Simulation summary

r2SCAN with HSE06 band edges run on monoclinic lithium metahafnate in C2/c, #15, Vac_O, site 8f at 0.23 0.42 0.51 finished: transition level below conduction band (0/-1) = 0.24 eV
r²SCAN run on Cs2IrF7 in C2/c, 193Ir Mössbauer spectrum finished: quadrupole splitting (Ir) = -10.93 mm/s, field gradient Vzz (Ir) = -70.7 ×10²¹ V/m², field gradient's asymmetry (Ir) = 0.10
r²SCAN run on Ca3Pt in Pnma finished: field gradient Vzz (Pt) = 12.6 ×10²¹ V/m², field gradient's asymmetry (Pt) = 0.28
HSE run on rhombohedral LaAlO3 in R-3c, Ca on La's site next to Ca on La's site (remark: the host may rearrange around Ca_La–Ca_La(+1); a lower state of Ca_La–Ca_La(+1) may be missing) finished: net spin moment (charge +1) = 1 μB
r2SCAN with HSE06 band edges run on tetragonal Ag2BeSiS4 in I-4, #82, Mn_Be, in the growth that favours it most (remark: further charges may be stable) finished: formation energy with Fermi level in mid gap = 0.12 eV
r²SCAN run on Na2HgPdF8 in P2/m finished: field gradient Vzz (Hg) = -43.3 ×10²¹ V/m², field gradient's asymmetry (Hg) = 0.71
r2SCAN+rVV10 shifted to the HSE06 gap run on monoclinic Rb2CeTbSe4 in P2/m, #10 (remark: 4f levels left out) finished: onset of direct absorption at 1 per μm = 2.94 eV, calculated onset above band gap = 0.16 eV, onset of direct absorption at 10 per μm = 4.89 eV, direct absorption at 589 nm = 0.00 per μm, efficiency of an ideal solar cell 0.5 μm thick by direct absorption = 3.3 %
HSE06+SOC run on Ca3N2 in R-3c, holes finished: Seebeck coefficient at 300 K (doping 1e+18 per cm³) = 754 μV/K, Seebeck coefficient at 300 K (doping 1e+19 per cm³) = 556 μV/K, Seebeck coefficient at 300 K (doping 1e+20 per cm³) = 358 μV/K, Seebeck coefficient at 300 K (doping 1e+21 per cm³) = 168 μV/K
r²SCAN run on tetragonal Hf3Mn2Ir in P4/mmm, #123 finished: elastic constant (C44) = 52.6 GPa, elastic constant (C66) = 53.4 GPa
HSE run on V1.25Mn0.75O5 in Pmmn, random alloy finished: calculated band gap = 2.4 eV
r2SCAN+SOC run on tetragonal Sc2VAuN in P4/mmm, #123 finished: orbital moments (spins along b, Sc) = -0.019 μB, orbital moments (spins along c, Sc) = -0.007 μB
r²SCAN run on orthorhombic W2Ru5Ir in Amm2, #38, 193Ir Mössbauer effect finished: quadrupole splitting (Ir) = -1.29 mm/s, field gradient Vzz (Ir) = -8.32 ×10²¹ V/m², field gradient's asymmetry (Ir) = 0.14
r²SCAN run on cubic Mg4P6ON12 in I-43m, #217, at 600 K finished: frequency below which heat is carried (50%) = 80 cm-1, frequency below which heat is carried (90%) = 244 cm-1
r2SCAN+U run on orthorhombic EuPdZn in Pnma, #62 finished: Curie Weiss temperature = 18 K
r²SCAN run on La2Mg4PdAu in Amm2 finished: quadrupole coupling size (Au) = 390 MHz, highest NQR line (Au) = 197 MHz
r2SCAN+U run on triclinic NiV3O8 in P1, #1 finished: vibrational entropy (50 K) = 7 J/(mol K)
r2SCAN+rVV10 shifted to the HSE06 gap run on triclinic Cu2PS5 in P1, #1 finished: direct absorption at 589 nm = 19 per μm
r²SCAN run on hexagonal Ba5Ru2O9Cl2 in P6_3/mmc, #194 finished: Curie Weiss temperature = -109 K
r2SCAN+SOC run on monoclinic LuCrO2 in P2/c, #13 finished: magnetic anisotropy constant = 0.13 MJ/m³, magnetic anisotropy energy = 0.049 meV per magnetic atom
r2SCAN with HSE06 band edges run on orthorhombic potassium triniobate in Cmcm, #63, O_i finished: emission peak if radiative (electron capture at charge +1) = 1.06 eV
r2SCAN with HSE06 band edges run on c-indium sesquioxide, Si_i, in the growth that favours it most (remark: further charges may be stable) finished: formation energy with Fermi level at valence band top (charge +4) = -6.61 eV
r²SCAN run on monoclinic Ba3AuGa in C2/m, #12 finished: field gradient Vzz (Au) = -12.6 ×10²¹ V/m², field gradient's asymmetry (Au) = 0.88, quadrupole coupling size (Au) = 167 MHz, highest NQR line (Au) = 93.6 MHz, field gradient Vzz (Ga) = -4.60 ×10²¹ V/m², field gradient's asymmetry (Ga) = 0.22
r2SCAN+rVV10 run on I-42d MgGeP2(101) on I-42d MgGeAs2(101), fit 2 finished: work of separation = 0.99 J/m², interface dipole = 0.01 eV
HSE run on amorphous Zr2Al2O7, interstitial Ag, mean over sites (remark: this method failed its lab check; a learned potential made the glass) finished: effective correlation energy U (charge +1) = 3.63 eV, effective correlation energy U (charge 0) = -0.48 eV